When AlCl3 adsorbed on Si(100)-(2×1), with one H on each dimer atom (coverage 0.85 per nm², intact) is calculated with r2SCAN+rVV10, the shortest bond from adsorbate Al to surface H is 1.80 Å and the largest change in Al-Cl bond length on adsorption is 0.036 Å.